First-principles data

compound, space group, system, theory, remark, result
"surface reaction CO2_ads → CO_ads + O_ads on Ti5Si3(0001), Si/Ti termination", -, -, harmonic transition-state theory on RPBE//rev-vdW-DF2, the program warned about an electronic state; the saddle is mainly another motion than the bond's breaking, log10 k_fwd (s⁻¹) at 200 °C 4.7; log10 k_fwd (s⁻¹) at 300 °C 6.1; log10 k_fwd (s⁻¹) at 400 °C 7.1; log₁₀ of the surface reaction probability per collision from the gas phase at 300 °C 0.0
amorphous Ga-Zn oxide (Ga:Zn = 5:1), -, "Zn atom (bonded to 4 O; 2.91 Å from the defect) at interstitial H (charge -1; as a hydroxyl; nearest metals Zn at 2.5 Å, Ga at 2.5 Å, Ga at 2.6 Å, Ga at 2.6 Å and Ga at 2.8 Å)", LAK on r2SCAN geometries, such values missed their lab check; a learned potential made the glass; metals trap two of the electrons, electric quadrupole interaction constant C_Q(⁶⁷Zn) -47.2 MHz
amorphous oxide with a metal composition of In:Ga:Zn = 3:2:1, -, "O atom (bonded to 3 In; 3.20 Å from the defect) at an O vacancy (charge 0; the missing O was bonded to 2 In and 2 Ga; nearest metals Ga at 1.7 Å, Ga at 1.8 Å, In at 2.0 Å, In at 2.4 Å and In at 3.5 Å)", LAK on r2SCAN geometries, such values missed their lab check; a learned potential made the glass; includes a lasting rearrangement of the glass, ¹⁷O QCC (C_Q) 5.65 MHz
zinc-blende GaP, F-43m, "S on P's site next to a vacancy of Ga, charge 0, spin 1, about C3v symmetry, nucleus: P with 3 Ga at 2.34 to 2.36 Å, with the most spin, mean of 3 alike", HSE06 hybrid DFT, the isotropic part lacks core polarization, ³¹P principal hyperfine coupling constant (smallest in magnitude) 166 MHz; intermediate-magnitude principal value of the ³¹P hyperfine tensor 169 MHz; strongest principal phosphorus-31 hyperfine coupling 399 MHz
monoclinic ZrO2, P21/c, "La on Zr's site next to interstitial H, charge -1, spin 1/2, about C1 symmetry, nucleus: Zr with 7 O at 2.06 to 2.28 Å, 3.58 Å from the atom with the most spin", DD-PBE0 on HSE06 geometries, "hardly checked against measurements for such a metal; this charge is never the stable one; much of the isotropic part may be the PAW potential's error; the isotropic part is numerically unsure by about 3 MHz; the orbital term is left out, and may be large; the isotropic part lacks core polarization", ⁹¹Zr isotropic hyperfine coupling constant -9.42 MHz
B substituting for the C of a C dangling bond with three Si back-bonds near the interface of Al2O3 on 4H-SiC(0001), -, "at a depth of 1.1 Å in 4H-SiC, measured from interface 2 between its C face (000-1) and Al2O3", HSE06 hybrid DFT, one site in one model, "net magnetic moment (spin only) in charge state -1 1 μB; d(B–Si), shortest bond of the B atom, q = -1 1.917 Å; IAO charge of the B atom, charge state -1 -0.91 e; Hirshfeld spin on the main spin-bearing atom, B, q = -1 0.43 μB"
3C-SiC, F-43m, "interstitial N, net spin 0 μB at charge +1 and 1 μB at charge 0", r2SCAN meta-GGA, the spin is unsure; a lower electronic state was found; such values missed their lab check, "relaxation energy in charge state +1, from the equilibrium geometry of charge state 0 0.37 eV; Huang–Rhys factor on the q = +1 potential energy surface, starting from the q = 0 structure 5.2; effective vibrational energy ħΩ of the charge +1 state along the +1/0 configuration coordinate 63 meV; relaxation energy in charge state 0, from the equilibrium geometry of charge state +1 0.43 eV; Huang–Rhys factor on the q = 0 potential energy surface, starting from the q = +1 structure 5.8; effective vibrational energy ħΩ of the charge 0 state along the +1/0 configuration coordinate 69 meV"
amorphous oxide with a metal composition of In:Ga:Zn = 5:1:6, -, "O atom (bonded to 3 In and 1 Zn; 3.24 Å from the defect) at an O vacancy (charge +2; the missing O was bonded to 2 In and 2 Zn; nearest metals Zn at 2.2 Å, In at 2.2 Å, Zn at 2.6 Å, In at 2.6 Å and Ga at 3.3 Å)", r2SCAN meta-GGA, such values missed their lab check; a learned potential made the glass, ¹⁷O QCC (C_Q) 3.80 MHz; EFG asymmetry parameter η 0.34
interstitial hydrogen just below the molybdenum (100) surface, -, "15.1 H/nm² adlayer (12 per cell), weakest-bound atom placed in its most stable position 2.15 to 4.3 Å beneath the surface, all others adsorbed", BEEF-vdW on rescaled rev-vdW-DF2 geometries, the same calculation in rev-vdW-DF2 missed its lab check on pure metals, ΔE vs. H(ads) 1.10 eV
W2C, "P-31m, trigonal", "one O atom captured by the C monovacancy, lowest-energy C site, O coordinated by 4 W and 2 C", r2SCAN meta-GGA, not checked against measurements; includes the vacancy's move to another kind of site, vacancy trapping energy of interstitial oxygen neglecting zero-point energy (positive when trapping is favorable) 0.70 eV; E_bind(O_i–vacancy) incl. ZPE (attraction positive) 0.69 eV
Ru(CH2CHCHCH2)(PhEt) adsorbed on Ru(0001) precovered with 5.0 O per nm², -, "1.59 nm² cell, PhEt: ethylbenzene", r2SCAN+rVV10//rev-vdW-DF2, the same calculation in rev-vdW-DF2 missed its lab check on clean surfaces; a pose with a barely broken bond is lower; an adsorbed state may be short-lived; a bond is so stretched that an adsorbate may be little more than its pieces, adsorption energy penalty vs. the clean surface (positive = weaker binding) 0.88 eV
RuAl, "Pm-3m, cubic", "Ti_Al-O_i pair, CsCl prototype, 108-site supercell, pair distance 1.92 Å, no common host neighbour, O coordinated by 1 Al", r2SCAN meta-GGA, not checked against measurements, binding energy of the complex (positive if association is favoured) 0.243 eV